Simulation summary

1. rhombohedral GaAl$_3$BAs$_5$ in R3m, No. 160, biaxially strained by +0.75% in the (0001) plane: DFT-r2SCAN (remark: without LO-TO splitting) highest Γ-point phonon frequency 630 1/cm
2. rhombohedral FeNiO$_3$ in R$\bar{3}$, No. 148: CHGNet 0.3.0 (machine-learned potential) (remark: without LO-TO splitting) highest Γ-point phonon frequency 446 1/cm
3. tetragonal Zr$_2$In in I4/mmm, No. 139: DFT-r2SCAN (remark: without LO-TO splitting) highest Γ-point phonon frequency 173 1/cm
4. Al4P3Sb in Amm2: DFT-PBEsol (remark: without LO-TO splitting) highest Γ-point phonon frequency 427 1/cm
5. trigonal YSc$_3$In$_2$N$_6$ in P3m1, No. 156, biaxially strained by +1.5% in the (10$\bar{1}$0) plane: DFT-PBEsol (remark: without LO-TO splitting) highest Γ-point phonon frequency 601 1/cm
6. trigonal strontium nitride hydride (Sr$_2$NH) in P$\bar{3}$m1, No. 164: PET-MAD-S 1.6 (machine-learned potential) (remark: without LO-TO splitting) highest Γ-point phonon frequency 666 1/cm
7. rhombohedral Zn$_2$Ga$_2$O$_5$ in R3m, No. 160, biaxially strained by +3% in the (10$\bar{1}$0) plane, cell otherwise fixed: DFT-r2SCAN (remark: without LO-TO splitting) highest Γ-point phonon frequency 636 1/cm
8. cubic TaIrSi in F$\bar{4}$3m, No. 216: PET-MAD-S 1.6 (machine-learned potential) (remark: without LO-TO splitting) highest Γ-point phonon frequency 303 1/cm
9. orthorhombic TiIrRhPt in Pmmm, No. 47: vdW-DF3-opt2 (remark: without LO-TO splitting) highest Γ-point phonon frequency 221 1/cm
10. triclinic Cd$_2$SnPbPSb$_3$ in P1, No. 1: PET-OMAD-S (machine-learned potential) (remark: without LO-TO splitting) highest Γ-point phonon frequency 300 1/cm
11. rhombohedral InGa$_3$P$_3$As in R3m, No. 160, biaxially strained by -1.5% in the (0001) plane: DFT-PBEsol (remark: without LO-TO splitting) highest Γ-point phonon frequency 367 1/cm
12. cubic aluminum niobate (AlNbO$_4$) in F$\bar{4}$3m, No. 216, under an applied pressure of 4 GPa: DFT-PBEsol (remark: without LO-TO splitting) highest Γ-point phonon frequency 1088 1/cm
13. orthorhombic InAl$_2$NAs$_2$ in Imm2, No. 44, biaxially strained by -1.5% in the (100) plane: PET-OMat-S (machine-learned potential) (remark: without LO-TO splitting) highest Γ-point phonon frequency 721 1/cm
14. tetragonal ZrHfCN in I$\bar{4}$m2, No. 119: DFT-PBEsol (remark: without LO-TO splitting) highest Γ-point phonon frequency 599 1/cm
15. hexagonal TiRhAs in P$\bar{6}$2m, No. 189: DFT-PBEsol (remark: without LO-TO splitting) highest Γ-point phonon frequency 277 1/cm
16. trigonal Ta$_2$HfSi$_2$C$_5$ in P3m1, No. 156: DFT-PBEsol (remark: without LO-TO splitting) highest Γ-point phonon frequency 748 1/cm